DFT results

Sn2Al2Sr3 (Immm, No. 71), structure optimized with r2SCAN, axes chosen so that c > b > a by r²SCAN + SOC -> (ρ₀λ)_a, constant mean free path 28.8 ×10⁻¹⁶ Ω m², resistivity–mean free path product for transport along b, constant-λ approximation 37.8 ×10⁻¹⁶ Ω m², product of bulk resistivity and electron mean free path for current along c, with constant mean free path 302 ×10⁻¹⁶ Ω m², ρλ (constant λ, from direction-averaged σ) 46.5 ×10⁻¹⁶ Ω m²
oxygen vacancy (V_O) in amorphous indium gallium zinc oxide with In:Ga:Zn = 3:1:1, sample average by HSE06 + transition-state theory with r²SCAN prefactors (remark: a learned potential made the glass; not checked against measurements) -> activation energy for defect diffusion (charge +2, 100–400 °C) 1.34 eV
beta-Si3N4 (P63/m), interstitial N, charge 0, spin 1/2, about Cs symmetry, nucleus: N with 3 Si at 1.71 to 1.74 Å, 3.7 Å from the atom with the most spin, mean of 2 alike by HSE06 -> ¹⁴N Fermi contact hyperfine constant 5.21 MHz, ¹⁴N anisotropic hyperfine constant b (A∥ = a + 2b) 1.25 MHz, quadrupolar coupling constant CQ for nitrogen-14 -2.32 MHz, EFG asymmetry (Vxx − Vyy)/Vzz 0.25, atomic spin population (Voronoi partitioning) 0.021 electrons, atomic s spin population ρs (PAW sphere) 0.002 electrons
interstitial C at the asymmetric 22° grain boundary (10 -9 -1 7)/(5 -11 6 7) in hcp Ru, site ranked 85 of 101 from the most stable by a learned potential, 0.84 solute atoms per nm² by r2SCAN (remark: not checked against measurements) -> binding energy relative to the solute's most stable bulk Ru site, negative when bound 0.04 eV
bilayer of α-In2Se3-type Ga2Se3 (fourfold side up) on α-In2Se3-type Ga2Se3 (fourfold side down) with its upper layer shifted 5/6 of the cell's long diagonal from AbBcA AbCcA stacking, sites lettered from the bottom, anions in capitals, AbBcA BcAaB is at 1/3 by r²SCAN+rVV10 (remark: not checked against measurements) -> energy relative to AbBcA BcAaB stacking 49.31 meV per unit cell, vertical separation between the closest atomic planes of neighboring layers 3.563 angstrom
hydroxylated α-Al2O3(0001), with 15.3 bridging OH per nm², surface O atom (bonded to 2 Al, and to Ru of the adsorbate; accepting an H bond from O; 0.1 Å below the adsorbate-free surface's top heavy atom) beside the adsorbed product of the step O-H* + Ru(EtCp)2 → O-Ru(EtCp)* + EtCpH, coverage 0.73 per nm² by r²SCAN+rVV10 (remark: the product may have lower forms) -> smallest bond length d(O–Al) 1.77 angstrom, d_max(O–Al) 1.84 angstrom, O(surface)-Ru(adsorbate) bond distance 2.06 angstrom, H···A contact length of the accepted hydrogen bond (D = O) 2.14 angstrom
gaseous Si(OH)(OtBu), name: (tert-butoxo)(hydroxo)silicon by ωB97M-V without VV10//ωB97X-D3(BJ) (remark: not checked against measurements) -> isotropic static electronic polarizability 13.1 Å^3
the reaction COH* → CO* + H* on Al/Rh-terminated RhAl(110) by r²SCAN+rVV10//rev-vdW-DF2 (remark: not checked against measurements) -> energy of reaction with all species adsorbed separately -1.62 eV
rock-salt lanthanum monotelluride (Fm-3m, No. 225), r²SCAN geometry by r2SCAN (remark: without dispersion, so weakly bound layers or chains may lie too far apart) -> vF (Fermi-surface average) 7.08 ×10⁵ m/s
H-terminated GaN(0001), reaction InCH3(g) + H* → InH(CH3)* (insertion in a surface bond) at a surface Ga atom, θ(H) = 3/4, in-plane cell area 1.05 nm² by ωB97M-V//r²SCAN+rVV10 (remark: not checked against measurements) -> Ea (relative to the adsorbed state) 1.90 eV, saddle-point energy relative to the separated reactants -0.31 eV
(11-20)-oriented 180° wall in LiNb0.864Ta0.136O3 (R3c), the Y wall, one random arrangement of 220 sites by PBEsol on r²SCAN+rVV10 geometries (remark: not checked against measurements) -> DW energy 131 mJ/m², average domain wall migration barrier per unit area for a one-step advance of a flat wall 30 mJ/m²
SiMe2(NMe2)2 adsorbed on amorphous Si2N2O with 1.7 NH2, 3.4 OH and 3.4 NH per nm², associative (non-dissociative) adsorption at 0.85 nm⁻² by r²SCAN+rVV10 (remark: one small patch, and a learned potential made the glass; the surface is metastable, as it has a lower form) -> surface deformation energy 0.15 eV, adsorbate preparation energy 0.08 eV, interaction energy between the deformed adsorbate and the deformed surface -1.12 eV, adsorption energy contribution from nonlocal vdW correlation -0.51 eV